When Li3 O10 V5 [P-1] is calculated with r2SCAN+U, the average QTAIM atomic volume of Li is 3.0 Å^3, the average QTAIM atomic volume of V is 7.6 Å^3 and the average QTAIM atomic volume of O is 13.4 Å^3.
We ran r2SCAN+rVV10 on ZnC4N2H4I2 [P2_1/m] and found that its average QTAIM atomic volume of Zn is 13.9 Å^3, its average QTAIM atomic volume of C is 9.8 Å^3, its average QTAIM atomic volume of N is 13.6 Å^3, its average QTAIM atomic volume of H is 6.3 Å^3 and its average QTAIM atomic volume of I is 52.5 Å^3.
When Ca1 La2 Se4 [Cmcm] is calculated with r2SCAN+rVV10, the average QTAIM atomic volume of Ca is 15.3 Å^3, the average QTAIM atomic volume of La is 22.0 Å^3 and the average QTAIM atomic volume of Se is 37.8 Å^3.
When Ca3 Cl12 Cs1 Cu4 [R32] is calculated with r2SCAN+U+rVV10, the average QTAIM atomic volume of Cs is 38.7 Å^3, the average QTAIM atomic volume of Ca is 13.1 Å^3, the average QTAIM atomic volume of Cu is 17.7 Å^3 and the average QTAIM atomic volume of Cl is 34.2 Å^3.
When Cu1 Pd5 Zn4 [P4/mmm] is calculated with r2SCAN meta-GGA, the average QTAIM atomic volume of Pd is 16.4 Å^3, the average QTAIM atomic volume of Cu is 11.2 Å^3 and the average QTAIM atomic volume of Zn is 11.0 Å^3.
When O5 Te1 Zn2 [C2/c] is calculated with r2SCAN meta-GGA, the average QTAIM atomic volume of Zn is 9.2 Å^3, the average QTAIM atomic volume of Te is 8.6 Å^3 and the average QTAIM atomic volume of O is 12.5 Å^3.
We ran r2SCAN meta-GGA on La2 Pd2 Si1 [Immm] and found that its average QTAIM atomic volume of La is 22.1 Å^3, its average QTAIM atomic volume of Pd is 21.8 Å^3 and its average QTAIM atomic volume of Si is 23.7 Å^3.
When C10H21NO7 [P2_1] is calculated with r2SCAN+rVV10, the average QTAIM atomic volume of C is 6.9 Å^3, the average QTAIM atomic volume of H is 5.1 Å^3, the average QTAIM atomic volume of O is 15.7 Å^3 and the average QTAIM atomic volume of N is 13.2 Å^3.
We ran r2SCAN meta-GGA on Pd12 Sn7 Y2 [P-3] and found that its average QTAIM atomic volume of Y is 16.8 Å^3, its average QTAIM atomic volume of Pd is 19.6 Å^3 and its average QTAIM atomic volume of Sn is 18.9 Å^3.
When Cs1 Fe1 Hf1 S3 [P-1] is calculated with r2SCAN meta-GGA, the average QTAIM atomic volume of Cs is 35.6 Å^3, the average QTAIM atomic volume of Fe is 12.4 Å^3, the average QTAIM atomic volume of Hf is 12.5 Å^3 and the average QTAIM atomic volume of S is 28.3 Å^3.
When Ca2 K2 O6 W1 [C2/m] is calculated with r2SCAN meta-GGA, the average QTAIM atomic volume of K is 19.6 Å^3, the average QTAIM atomic volume of Ca is 11.8 Å^3, the average QTAIM atomic volume of W is 8.8 Å^3 and the average QTAIM atomic volume of O is 16.4 Å^3.
When Au2 Ca1 S4 Sn1 [I222] is calculated with r2SCAN+rVV10, the average QTAIM atomic volume of Ca is 15.1 Å^3, the average QTAIM atomic volume of Au is 26.4 Å^3, the average QTAIM atomic volume of Sn is 17.5 Å^3 and the average QTAIM atomic volume of S is 27.3 Å^3.
We ran r2SCAN meta-GGA on Bi2ThO4Se [P4/mmm] and found that its average QTAIM atomic volume of Bi is 19.3 Å^3, its average QTAIM atomic volume of Th is 16.9 Å^3, its average QTAIM atomic volume of O is 12.9 Å^3 and its average QTAIM atomic volume of Se is 31.3 Å^3.
When Pd2 Si2 Sr1 [Fddd] is calculated with r2SCAN meta-GGA, the average QTAIM atomic volume of Sr is 18.6 Å^3, the average QTAIM atomic volume of Pd is 21.5 Å^3 and the average QTAIM atomic volume of Si is 18.7 Å^3.
When Ag1 Ga3 Sr1 [I4mm] is calculated with r2SCAN meta-GGA, the average QTAIM atomic volume of Sr is 19.4 Å^3, the average QTAIM atomic volume of Ag is 24.4 Å^3 and the average QTAIM atomic volume of Ga is 21.0 Å^3.
We ran r2SCAN+rVV10 on C14H20Se4 [P2_1/c] and found that its average QTAIM atomic volume of C is 10.2 Å^3, its average QTAIM atomic volume of H is 6.6 Å^3 and its average QTAIM atomic volume of Se is 28.9 Å^3.